Calculated properties

crystal; space group; case; theory; remark; result
C26H12S8; P-1; at 2 GPa; r2SCAN+D3(BJ); doubtful; directionally averaged hole effective mass (harmonic mean) 0.816 m0
β-acetonitrile (C2H3N); -; -; r2SCAN+D3(BJ); doubtful; directionally averaged hole effective mass (harmonic mean) 1.841 m0
SnTi2HfS8; P3m1, No. 156; -; r2SCAN+D3(BJ); -; directionally averaged hole effective mass (harmonic mean) 1.023 m0
C10H8N2Te2; P21/c; -; MS0; doubtful; directionally averaged hole effective mass (harmonic mean) 1.586 m0
TiCl2 (titanium dichloride); Fmm2, No. 42; -; r2SCAN+rVV10; doubtful; directionally averaged hole effective mass (harmonic mean) 0.892 m0
YScTa2O8; I-4; -; PBEsol; doubtful; directionally averaged hole effective mass (harmonic mean) 1.777 m0
BeP2 (beryllium diphosphide); P21/c, No. 14; under an applied pressure of 5 GPa; mBJ; -; directionally averaged hole effective mass (harmonic mean) 0.488 m0
SrCsSb; P63/mmc, No. 194; -; r2SCAN; -; "directionally averaged hole effective mass (harmonic mean) 0.187 m0; modulus of rigidity (Hill average) 17.30 GPa; Young's modulus (Voigt–Reuss–Hill average) 42.02 GPa; single-crystal elastic constant C11 49.23 GPa; single-crystal elastic constant C12 17.51 GPa"